Calculated properties

PuCsF₅ (C2/c, No. 15)
functional: DFT-r2SCAN
electron effective mass along c: 6.2 mₑ

CaLa3Pd8 (R3m)
functional: DFT-r2SCAN
Ca-site Vzz: -0.18 ×10²¹ V/m²
asymmetry parameter η of the Ca EFG tensor: 0.00
magnitude of e²qQ/h at the Ca site: 0.180 MHz
highest nuclear quadrupole resonance frequency of calcium: 0.039 MHz

SnKRbSeS₂ (P-1, No. 2)
functional: r²SCAN+rVV10
second-order elastic constant C45: 0.7 GPa
second-order elastic constant C46: -0.1 GPa
second-order elastic constant C56: -0.7 GPa

ZnCuIr (C2/m, No. 12)
functional: DFT-r2SCAN
absorptive part of the interband relative permittivity at 0.5 eV: 99
absorptive part of the interband relative permittivity at 0.75 eV: 55
absorptive part of the interband relative permittivity at 1 eV: 49
absorptive part of the interband relative permittivity at 1.25 eV: 35
absorptive part of the interband relative permittivity at 1.5 eV: 25
absorptive part of the interband relative permittivity at 2 eV: 21

Hf₄C₂SbAs (P-6m2, No. 187)
functional: DFT-r2SCAN
DOS at the Fermi level: 0.55 per eV per atom

MnBiSe₂ (R-3m, No. 166)
functional: r²SCAN+rVV10
absorptive part of the interband relative permittivity at 3 eV: 11
absorptive part of the interband relative permittivity at 5 eV: 4.2

elemental antimony (Cmce, No. 64)
functional: r²SCAN+rVV10
Sb-5s N(EF) per eV per Sb atom: 0.012
Sb-5p N(EF) per eV per Sb atom: 0.071

MoAl₂Ba₃O₈ (P-3m1, No. 164)
functional: r²SCAN+U
density: 5.56 g/cm^3

NiCdF₄ (Cmmm, No. 65)
functional: r²SCAN+U
number of 4d electrons per cadmium atom in filled states: 9.9
DOS-weighted average of E − E_VBM over occupied Cd 4d states: -5.62 eV
number of 3d electrons per nickel atom in filled states: 8.1
DOS-weighted average of E − E_VBM over occupied Ni 3d states: -1.78 eV
number of 2p electrons per fluorine atom in filled states: 5.8
DOS-weighted average of E − E_VBM over occupied F 2p states: -2.96 eV

SrPd2Au10 (Fmmm)
functional: DFT-r2SCAN
L* value: 79
color coordinate a*: 1
CIE b*: 6
colour coordinate C* (CIELAB): 6

Rh₉Ta₂Ti (P4/mmm, No. 123)
functional: DFT-r2SCAN
average interband contribution to Im(ε) in the 800–2500 nm range: 34

Bi₂CaSr (P4/mmm, No. 123)
functional: r²SCAN+rVV10
average volume per atom: 32.2 Å³ per atom